DFT results

diamond-cubic Ge (space group Fd-3m), Bi on Ge's site, charge +1 / PBEsol (partly with r²SCAN force constants) + T-matrix (remark: not checked against measurements; the host's gap nearly or wholly closes in this functional) / resonant phonon-scattering frequency: 1.5 THz
rhombohedral zinc indium gallium oxide (ZnInGaO₄) (space group R3m, #160), hafnium on the indium site, ordered structure, +1 charge state / r²SCAN + T-matrix (remark: not checked against measurements; the defect's scattering is probably a little low; a weak resonance can come from the cell's size; the real, disordered material conducts heat much less well) / resonant phonon-scattering frequency: 1.3 THz
wurtzite BeO, zinc on the beryllium site, charge state -2 / r²SCAN + T-matrix (remark: not checked against measurements; the defect's scattering is probably a little low; a weak resonance can come from the cell's size) / resonant phonon-scattering frequency: 4.0 THz
wurtzite GaN, potassium on the gallium site, charge state -2 / HSE06 (partly with r²SCAN force constants) + T-matrix (remark: not checked against measurements; the defect's scattering is probably a little low; a weak resonance can come from the cell's size) / resonant phonon-scattering frequency: 2.9 THz
zincblende GaAs, interstitial aluminum, charge state +1 / PBEsol (partly with r²SCAN force constants) + T-matrix (remark: not checked against measurements; the defect's scattering is probably a little low; a weak resonance can come from the cell's size) / resonant phonon-scattering frequency: 3.6 THz
cubic BAs, cobalt on the boron site, -1 charge state with 3 unpaired e⁻ / r²SCAN + T-matrix (remark: not checked against measurements; leaves out scattering by the defect's spin or reorientation) / resonant phonon-scattering frequency: 3.8 THz
4H-SiC, vacancy on the C sublattice, 4H, hexagonal C site, charge state +2 / r²SCAN + T-matrix (remark: not checked against measurements; the defect's scattering is probably a little low; a weak resonance can come from the cell's size; a lower structure may have been missed; this charge state may not be the stable one) / resonant phonon-scattering frequency: 5.7 THz
diamond cubic Si, interstitial copper, charge state +1 / PBEsol (partly with r²SCAN force constants) + T-matrix (remark: not checked against measurements) / resonant phonon-scattering frequency: 1.8 THz
zinc-blende BP (space group F-43m), As on B's site, charge +1, 1 unpaired electron / PBEsol (partly with r²SCAN force constants) + T-matrix (remark: not checked against measurements; leaves out scattering by the defect's spin or reorientation; from a small supercell, whose images affect the defect strongly) / resonant phonon-scattering frequency: 3.8 THz
BN (space group F-43m), Sb on B's site, neutral / r²SCAN + T-matrix (remark: not checked against measurements) / resonant phonon-scattering frequency: 5.3 THz
zincblende GeSi (space group F-43m, #216), hafnium on the silicon site, ordered model, charge q = 0 / PBEsol (partly with r²SCAN force constants) + T-matrix (remark: not checked against measurements; from a small supercell, whose images affect the defect strongly; the real, disordered material conducts heat much less well) / resonant phonon-scattering frequency: 1.4 THz
beta-Si₃N₄, interstitial lithium, charge state +1 / HSE06 (partly with r²SCAN force constants) + T-matrix (remark: not checked against measurements; the defect's scattering is probably a little low; a weak resonance can come from the cell's size; this method makes the pure crystal's conductivity far too high; rough, as an atom is too loosely held to be harmonic) / resonant phonon-scattering frequency: 3.0 THz